DFT results

Calculations on a Si atom (bonded to 2 H, and to 2 O and 2 Hf of the surface) of intact adsorbed SiH2 on amorphous HfO2 with 6.7 OH groups/nm² (areal coverage of 0.84 per square nanometer) with r2SCAN+rVV10 (remark: one small patch, and a learned potential made the glass; at best metastable, as a reacted form is lower; a bond of the surface opens) yield a height along the surface normal, measured from the adsorbate-free slab's topmost heavy atom of -1.0 Å.
Calculations on substitutional chlorine on the oxygen site (Cl(O)) in Cu2O (Pn-3m) (M_tot = 1 μ_B at q = 0, M_tot = 0 μ_B at q = -1, metastable state at q = -1) with HSE06 (remark: it has rearranged away from the named sites; one charge is never the lowest (negative U); such values missed their lab check) yield an emission FWHM at 0 K for electron capture in charge state 0 of 0.16 eV and a FWHM at 0 K of the luminescence from hole capture by a centre of charge -1 of 0.16 eV.
Calculations on the band of the antisymmetric Zr-F stretch of F bonded to three Zr (mixed with the Zr-F stretch of F bonded to two Zr; one mode per cell) on fluorinated monoclinic ZrO2(-111), with 18.0 F per nm² (cell area 1.3 nm²) with rev-vdW-DF2 (remark: not checked against measurements) yield an IR intensity per cell with the field normal to the surface of 3.5 km/mol.
With optB88-vdW//rev-vdW-DF2, we obtain for CH3O/Ru(0001) (methylcyclopentadienyl precoverage 1.9 nm⁻²) (surface cell area 1.59 nm²) (remark: the same calculation in rev-vdW-DF2 missed its lab check on clean surfaces; the clean surface's cell may differ in width) a shift in adsorption energy vs. the clean surface (positive if weaker) of 0.04 eV.